crystal	case	theory	remark	result
amorphous HfO₂ with 6.7×10¹⁴ OH/cm²	reaction [C4H12NSi]* + Ru(tmm)(CO)3 → [C4H12NSi]Ru(tmm)(CO)2* + CO (Ru(tmm)(CO)3 = tricarbonyl(trimethylenemethane)ruthenium) at a full inhibitor layer of bis(dimethylamino)dimethylsilane (bound by SiMe2(NMe2)2 + H* → SiC4H12N* + C2H7N; 1.7 per nm²), 1.19 nm² cell	r2SCAN+rVV10	an unconfirmed saddle; one patch of a glass that a learned potential made	Bader partial charge on the reacting N atom in the transition-state structure -1.46 e; Bader partial charge on the reacting Ru atom in the transition-state structure 0.86 e; Bader partial charge on the reacting C atom in the transition-state structure 1.14 e
hydroxylated m-ZrO₂(-111) with 4.5 × 10¹⁴ bridging OH/cm²	reaction Zr(NMe2)4 → Zr(NMe2)3* + NMe2* (Zr(NMe2)4 = tetrakis(dimethylamido)zirconium) at a full inhibitor layer of acetic acid (bound by AcOH + OH* → C2H3O2* + H2O; 4.5 per nm²), 1.33 nm² cell	r2SCAN+rVV10	an unconfirmed saddle	Bader partial charge on the reacting N atom in the transition-state structure -1.25 e